Calculations on the reactant complex of the gas-phase ligand exchange MoF6 + AlI3 → MoF5I + AlFI2 (singlet) with PW6B95-D3(BJ)//ωB97X-D3(BJ) (remark: not checked against measurements) yield an enthalpy minus the summed enthalpies of the isolated reactants, all at 298 K of -41.8 kJ mol⁻¹.
Calculations on hydroxylated monoclinic HfO2(-111), with 2.3 terminal OH and 2.3 bridging OH per nm², after replacing 0.8 OH per nm² by Cl (1.31 nm² cell) with r2SCAN+rVV10 yield an initial-state mean Bader charge of the surface hafnium atoms that go on to bond 1 added Cl of 2.72 e, a mean Bader charge of surface Hf bonded to 1 added Cl, after modification of 2.68 e, a ⟨d(Hf–O)⟩ of the intact back bonds before modification for surface Hf bonded to 1 of the added Cl atoms of 2.174 Å and an average length of the unbroken Hf–O back bonds after surface modification, for surface Hf atoms with 1 added Cl attached of 2.147 Å.
Calculations on polar orthorhombic (Pca21) ZrO2 with Gd on 6.25% of the cation sites and compensating vacancies on 1.56% of the O sites ((001) film at +3% biaxial strain, one quasi-random Zr30Gd2O63 cell, single domain, axis 1 the long one and 3 along the polarization as counted from fluorite) with r2SCAN+rVV10 (remark: not checked against measurements) yield an elastic stiffness C44 of 70 GPa, an elastic stiffness C55 of 45 GPa and an elastic stiffness C66 of 76 GPa.
Calculations on one H2 molecule on free-standing pristine monolayer 1H-MoSe2 (noncovalently adsorbed) with HSE06-D3(BJ) on r2SCAN+rVV10 geometries yield a calculated gap between the highest occupied and lowest unoccupied states at Γ for a sheet supercell of 81 atoms of 1.92 eV.
With ωB97M-V//ωB97X-D3(BJ), we obtain for the gas-phase dissociation TiMeCl3⁻ → TiMeCl2⁻ + Cl (remark: not checked against measurements; unsure, as CCSD(T) disagrees) a 0 K dissociation energy of 4.88 eV.
Calculations on a S_Si center in elemental silicon with DD-RSH-CAM (remark: a further charge may be stable) yield a highest stable charge state of 2 e and a lowest stable defect charge state of 0.00 e.
With ωB97M-V//ωB97X-D3(BJ), we obtain for the gas-phase dissociation AlMe(SiH3) → AlMe + SiH3 (remark: not checked against measurements) a BDE(0 K) of 1.32 eV.
Calculations on the transition state in the aqueous cleavage of the Al-N bond of [Al(OH)3-NH2]⁻ (a cluster model of AlN in an alkali) by water (3 further explicit waters, in pure water, hydrolysis; at this point: Al-N breaks) with ωB97M-V/SMD//B3LYP-D4 yield a Wiberg index of the scissile Al–N bond to the leaving group of 0.15, a charge of the central Al in Knizia's intrinsic atomic orbital scheme of 1.46 e and a partial charge on the leaving nitrogen from intrinsic atomic orbital analysis of -0.83 e.
Calculations on an As_O center in magnesium monoxide (chemical potentials referenced to the elemental phases) with HSE (remark: not checked against measurements) yield an energy of defect formation with the Fermi level at the gap centre of 11.23 eV, a favored charge state for the Fermi level at the gap center of 0.00 e, a defect formation energy of the +4 charge state for EF at the valence band edge of 4.10 eV, a defect formation energy of the +3 charge state for EF at the valence band edge of 5.06 eV, a defect formation energy of the +1 charge state for EF at the valence band edge of 8.79 eV and a defect formation energy of the 0 charge state for EF at the valence band edge of 11.23 eV.
Calculations on an N atom (bonded to 4 Si at 1.82 to 1.89 Å; 4.4 Å from the defect's centre; 1.7 Å into the amorphous Si3N4 from the interface) at an O vacancy (charge +2; 1.4 Å into the amorphous SiO2 from the interface) in a stack of Si3N4 with an overlayer of SiO2 with r2SCAN ΔSCF on HSE06 geometries (remark: atoms' shifts narrowly missed their lab check; one small model of the interface) yield a defect-induced shift in the N 1s binding energy of the same atom of 2.39 eV.
Calculations on the reaction CH3C(O)OOH + GeH(GeH3)2(SiH3) → CH3COOH + GeH(GeH3)(SiH3)(OGeH3) in aqueous solution (undissociated species, c = 1 mol/L, pure H2O as implicit solvent only) with LC-ωPBE-D3(BJ)/SMD//B3LYP-D4 (remark: checked against only a few measurements) yield a G(products) − G(reactants) at 25 °C of -334.8 kJ mol⁻¹.
Calculations on a perovskite SrTiO3/BaTiO3 (001) superlattice (2 and 2 cation planes in turn, stress-free, space group Cm, pseudocubic axes a ≤ b) with GGA-PBEsol (remark: not checked against measurements; its symmetry isn't settled) yield a length of lattice vector a of 3.939 Å, a unit-cell edge length b of 3.939 Å, a lattice parameter c of 3.946 Å, a volume per f.u. of 61.24 Å3, a mean angle subtended at a shared anion by adjacent octahedral cations of 173.7 degrees and a largest deviation of α, β or γ from 90° of 0.1 degrees.